{"compound": "Mg1 O3 Si1", "space_group": "#61", "method": "Boltzmann equation in r2SCAN", "share of the lattice thermal conductivity that is tunnelling between modes at 600 K by the Boltzmann equation in r2SCAN [%]": 32.89, "mean width of the phonons, as a share of their frequency, at 600 K by the Boltzmann equation in r2SCAN [%]": 2.51}